Computed values

We ran PBE+U on BaSrTiSnO6 (I-4) (remark: doubtful: the cell and its end members may not have kept one structure) and found that its enthalpy of mixing ΔH_mix from the I4/m end members Sr₂TiSnO₆ and Ba₂TiSnO₆ is 10.55 meV per atom.